Simulation summary

crystal & symmetry & case & method & result \\
\hline
Al$_{3}$CrO$_{8}$Zn$_{2}$ & #166 & - & PBEsol+DMFT & largest lasting moment of a d shell in the paramagnet 2.948 μB; largest instantaneous moment of a d shell 3.080 μB \\
CrRh$_{3}$ & #221 & -2% biaxial strain in the (001) plane & PBEsol+DMFT & largest lasting moment of a d shell in the paramagnet 1.437 μB; largest instantaneous moment of a d shell 2.511 μB; mass enhancement of the quasiparticles 2.183 \\